Simulation summary

formula & space group & theory & remark & energy of formation [eV per atom] & lab value \\
\hline
TiZnNi6 & Cmmm & SOGGA & - & -0.25 & - \\
orthorhombic SrMnSnSb & No. 63 & DFT (PBEsol) & - & -0.32 & - \\
monoclinic Rb2CsKAg4Te4 & No. 12 & r2SCAN meta-GGA & - & -0.77 & - \\
hexagonal MoAlB4 & No. 191 & DFT-LDA & - & -0.21 & - \\
triclinic CaMg3As2N6 & No. 1 & PBEsol+D3(BJ) & doubtful: it includes the strain energy of another functional's geometry & -0.65 & - \\
tetragonal BaRhIrAl2 & No. 119 & r2SCAN meta-GGA & - & -0.70 & - \\
full-Heusler TaFe2Al & - & DFT (PBEsol) & - & -0.48 & - \\
monoclinic CsHgBrI2 & No. 11 & DFT (PBEsol) & - & -1.06 & - \\
Ta2CoAl3 & R-3m & rVV10 & - & -0.42 & - \\
rhombohedral ordered Ta1.5Nb1.5Pt & No. 155 & TM & - & -0.40 & - \\
orthorhombic WNbC2 & No. 38 & PET-OMat-S (machine-learned potential) & - & -0.19 & - \\
tetragonal NaN3 & No. 140 & PET-MAD-S 1.6 (machine-learned potential) & - & -0.16 & NaN3 (R-3m): formation enthalpy = 5.186 kcal/mol, or 0.05622 eV/atom \\
LiRb2N & P-4m2 & DFT-LDA & - & 0.42 & - \\
Sc2TiB6 & P6/mmm & rSCAN & doubtful: it includes the strain energy of another functional's geometry & -0.97 & - \\
hexagonal HfPtAl & No. 194 & AM05 & doubtful: it includes the strain energy of another functional's geometry & -0.91 & - \\
tetragonal NaRbSeO4 & No. 82 & DFT-LDA & doubtful: it includes the strain energy of another functional's geometry & -1.53 & - \\